Computed values

Compound	Symmetry	Case	Functional	Remark	Result
bulk MgCl2 crystal	R-3m	etch reaction MgCl2(s) + 2 NMe3(g) → MgCl2(NMe3)2(g)	rev-vdW-DF2//r2SCAN+rVV10	only r2SCAN+rVV10 has a lab check's verdict	overall ΔE per removed atom 0.00 eV
electron-induced cleavage of a free TaO(NH2)3 molecule into neutral TaO(NH2)2, the NH2⁺ fragment ion and 2 outgoing electrons	-	-	ωB97M-V//ωB97X-D3(BJ)	not checked against measurements	thermochemical onset at 0 K 15.57 eV
underdense amorphous InGaZnO4 of density 5.53 g/cm³	-	24 In atoms, sample 7, generated by quenching, no defect introduced	r2SCAN	not checked against measurements; a learned potential made the glass	σ of the initial-state In 1s CLS over atoms 0.26 eV; minimum minus mean In 1s binding energy in the initial-state approximation -0.48 eV; max. initial-state In 1s BE shift (vs. the mean of these In atoms) 0.47 eV
aqueous-phase oxidation by the HO2⁻ anion of the Ge–H bond in SiGe modeled as a Ge(SiH3)(OH)2–H cluster	-	one-step oxidation, [etchant] = 1 M, 3 extra explicit H2O	PBE0-D3(BJ)/SMD//B3LYP-D4	this method missed its lab check; the change with temperature is unreliable; ωB97M-V's barriers for Ge and SiGe are far above those from measured etch rates	log10 of the Eyring rate constant per bond (s⁻¹) at 80 °C and 1 M etchant -1.4
alpha-quartz silicon(IV) oxide	P3221	Ge_{Si}–Al_{Si}, charge 0, spin 1/2, about C1 symmetry, nucleus: O with 1 Si at 1.59 Å and 1 Al at 1.69 Å, 2.72 Å from the atom with the most spin	HSE06	HSE06, which gave the structure, may spread the hole too far	¹⁷O A-tensor eigenvalue of smallest magnitude 6.34 MHz; ¹⁷O principal hyperfine coupling constant (middle by magnitude) 6.70 MHz; ¹⁷O A-tensor eigenvalue of largest magnitude -21.9 MHz; core-polarization contribution to the ¹⁷O isotropic hyperfine coupling constant 7.80 MHz
InP:Si (F-43m, [Si] = 1.2×10²¹ cm⁻³, 6.25% of the P sublattice)	-	neutral dopants in a periodic supercell, lattice constants fixed at the undoped r2SCAN+rVV10 values, without SOC	r2SCAN	the same calculation in HSE06 missed its lab check	optical band gap widening 0.410 eV
H2SO4-assisted Si(OH)3-NHSiH3 + H2O reaction (aqueous Si–N cleavage, silicon nitride cluster model)	-	explicit solvation by 3 extra waters, 1 molar etchant in preassociated form, associative channel, distinct from the lowest channel identified	ωB97M-V/C-PCM//B3LYP-D4	this method missed its lab check; ωB97M-V's Si-N barriers are far below those from measured etch rates	activation free energy at 25 °C (largest rise from the reactants or any earlier minimum) 28.9 kJ/mol
clean copper (111) surface	-	ordered monolayer of the phosphonic acid C6H2F5O3P (R-PO(OH)2 → RPO3H* + ½ H2, R = pentafluorophenyl), 3.04 molecules/nm², 1 per cell	r2SCAN+rVV10 on rev-vdW-DF2 geometries	this kind of calculation missed its lab check; such changes were mostly too negative	work function change upon coating -0.12 eV